First-principles data

Task: estimate the DFT-r2SCAN result for Al2InN3 in I-4m2 (biaxial ε∥ = +1%, (001) plane).
Answer: lattice parameter a 3.260 Å, c-axis lattice parameter 13.61 Å, crystallographic density Dx 4.840 g/cm³, average nearest-neighbor distance 1.951 Å, shortest bond length from In to its first coordination sphere 2.140 Å and longest In–neighbour distance in the first coordination sphere 2.140 Å

Q: What does DFT-HSE06 give for Cd2MgS2Te in I-4m2?
A: The lowest zone-center optical phonon frequency (negative if imaginary) is 42.30 cm⁻¹.

Task: estimate the DFT-PBEsol result for barium metatantalate (BaTa2O6) in P-31m (biaxial ε∥ = -3%, (11-20) plane).
Answer: lowest zone-center optical phonon frequency (negative if imaginary) 29.13 cm⁻¹, relative permittivity εr (electronic contribution, averaged over directions) 4.107 and polarization-averaged long-wavelength refractive index 2.026

Q: What does DFT-r2SCAN give for B4N3P in Cm (biaxial ε∥ = -1%, (001) plane)?
A: The longest N–neighbour distance in the first coordination sphere is 1.703 Å and the strain perpendicular to the (001) plane is 0.390 %.

Q: What does PBEsol+D3(BJ) give for CdMgS4Zn2 in P-42m (biaxial ε∥ = +2%, (001) plane)?
A: The E_strain is 3.139 meV atom⁻¹ and the average of the two in-plane principal stresses (tension taken as positive) is 1.250 GPa.

Task: estimate the DFT-PBEsol result for AlC2TiV4 in P-6m2.
Answer: ΔEf -0.46 eV per atom

Task: estimate the SOGGA result for Al2GaN4Sc in R3m (biaxial ε∥ = +2.25%, (0001) plane).
Answer: computed lowest direct band-gap energy E_dir 2.525 eV

Task: estimate the DFT-r2SCAN result for AuBi2Ga in R3m (1.5 GPa).
Answer: lattice parameter a 4.347 Å, c-axis lattice parameter 22.81 Å, crystallographic density Dx 9.138 g/cm³, average nearest-neighbor distance 2.718 Å, shortest bond length from Au to its first coordination sphere 2.757 Å and longest Au–neighbour distance in the first coordination sphere 2.758 Å